A Zn atom (bonded to 4 O; 2.91 Å from the defect) at interstitial H (charge -1; as a hydroxyl; nearest metals Zn at 2.5 Å, Ga at 2.5 Å, Ga at 2.6 Å, Ga at 2.6 Å and Ga at 2.8 Å) in amorphous Ga-Zn-O with Ga:Zn = 5:1 was studied in r²SCAN (remark: such values missed their lab check; a learned potential made the glass; metals trap two of the electrons), where its ⁶⁷Zn quadrupole coupling constant (C_Q) equals -46.9 MHz and its quadrupolar asymmetry equals 0.48.
A Zn atom (bonded to 4 O at 1.94 to 1.99 Å) (the higher in coupling of 2 such) in amorphous In-Ga-Zn-O (In:Ga:Zn = 5:1:6) (sample 7, generated by quenching, no defect introduced) was studied in r2SCAN with semicore states (remark: such values missed their lab check; a learned potential made the glass), where its ⁶⁷Zn quadrupole coupling constant (C_Q) equals 21.5 MHz.